First-principles data

ordered CaMg1.5Zn0.5 in P63/mmc, neutral Mg vacancy (V_{Mg}), 36-atom cell, from the pure elements
functional: hybrid DFT (HSE06)
remark: doubtful: it includes the strain energy of another functional's geometry
E_form: 0.99 eV

orthorhombic LaO4Ta, Ta-site Ir (Ir_{Ta}), 1 in 4
functional: r²SCAN+D3(BJ)-ATM
energy of substitution: 8.81 eV

AsF6NaRb2 in Fm-3m, neutral As vacancy (V_{As}), 40-atom cell
functional: DFT (PBEsol)
average displacement of first-nearest-neighbor atoms away from the defect site: 0.233 angstrom
maximum host-atom displacement Δr_max: 0.539 angstrom

SZr in P4/nmm, Zr-site Hf (Hf_{Zr}), 1 in 16
functional: MACE-MPA-0 (machine-learned potential)
energy of substitution: 0.34 eV

Ni2SbSc in Fm-3m, (110) slab, 6.5 Å film
functional: DFT (LDA)
WF: 4.12 eV

IrMo3 in Pm-3n, Ir-site Pb (Pb_{Ir}), 25% Pb
functional: BLYP
density of states N(E) averaged over approximately EF ± 0.4 eV: 1.017 states/eV per atom

AlAs2Ga4P3 in R3m, (11-20) slab, 5.9 Å film
functional: DFT (LDA)
electron affinity (EA): 5.17 eV

AgAlSiTe2Se2 in C2
functional: DFT (PBEsol)
bulk modulus: 36 GPa

Al5As4In3Sb4 in Cm
functional: hybrid DFT (HSE06)
enthalpy of formation: -0.19 eV/atom

IrSn2 in Fm-3m, Sn-site Ge (Ge_{Sn}), 3.12% Ge
functional: DFT (r2SCAN)
remark: doubtful
density of states N(E) averaged over approximately EF ± 0.4 eV: 0.440 states/eV per atom

ordered Ga0.2Al0.8Sb in I-4m2
functional: PET-MAD-S 1.6 (machine-learned potential)
average volume per atom: 29.4 Å³/atom

D019 Mn3Ga in P63/mmc, Na substituting for Mn, 1 in 18
functional: DFT (r2SCAN)
remark: not the ground state
energy of substitution: 1.40 eV

BiS4ScTl2 in P2/m, neutral H interstitial (H_{i}), 32-atom cell, from the pure elements
functional: DFT (PBEsol)
E_form: 1.36 eV

Ag2CaMg4 in P42/mnm
functional: DFT (PBEsol)
density of states N(E) averaged over approximately EF ± 0.4 eV: 0.429 states/eV per atom
Hill-averaged shear modulus GH: 23.01 GPa
polycrystalline Young's modulus (Hill): 59.25 GPa
stiffness matrix element C11: 62.81 GPa
stiffness matrix element C12: 32.92 GPa
stiffness matrix element C13: 38.64 GPa

stibnite S3Sb2, S-site C (C_{S}) (2-fold site), 1 in 24
functional: r²SCAN+rVV10
remark: doubtful: the moment doesn't fit the electron count, so bands are partly filled on this k-mesh
calculated largest gap near EF: 0.516 eV
calculated E_LUMO − E_HOMO: 0.000 eV
experiment: undoped S3Sb2 (stibnite, Pnma): band gap = 1.72 eV

ZrSn2Se6 in P-31c
functional: rev-vdW-DF2
enthalpy of formation: -0.61 eV/atom

B6Ba2O12Pb in R-3, neutral Ba vacancy (V_{Ba}), 42-atom cell
functional: hybrid DFT (HSE06)
average displacement of first-nearest-neighbor atoms away from the defect site: 0.263 angstrom
maximum host-atom displacement Δr_max: 0.557 angstrom

Ni4UZn in F-43m, Zn-site Mg (Mg_{Zn}), 1 in 4
functional: DFT (r2SCAN)
density of states N(E) averaged over approximately EF ± 0.4 eV: 1.273 states/eV per atom

Al4Ba2Ga3Ge in P-4m2, neutral Ga interstitial (Ga_{i}), 40-atom cell
functional: BEEF-vdW
density of states N(E) averaged over approximately EF ± 0.4 eV: 0.307 states/eV per atom

AlCoCu in P3m1, Cu-site Pt (Pt_{Cu}), 11.1% Pt
functional: DFT (PBEsol)
a: 2.639 angstrom
c lattice constant: 6.011 angstrom
average distance from the impurity site to the 12 nearest atoms: 2.623 angstrom
relative change in volume per atom: 1.212 %

Ag2Cu3In in Cm, (010) slab, 7.6 Å film
functional: DFT (LDA)
remark: doubtful: it includes the strain energy of another functional's geometry
surface energy σ: 1.34 J/m²

Ag4Cu3 in R-3m, neutral Ag vacancy (V_{Ag}) (next to 9 Ag and 3 Cu), 28-atom cell, Ag-rich
functional: TM
remark: doubtful: it includes the strain energy of another functional's geometry
E_form: 1.23 eV

IrSnTe4 in C2/m, (010) slab, 4.1 Å film
functional: optB88-vdW
density of states N(E) averaged over approximately EF ± 0.2 eV: 0.528 states/eV per atom

CuGa4Al in I4/mcm, In substituting for Ga, 12.5% In
functional: DFT (PBEsol)
density of states N(E) averaged over approximately EF ± 0.4 eV: 0.317 states/eV per atom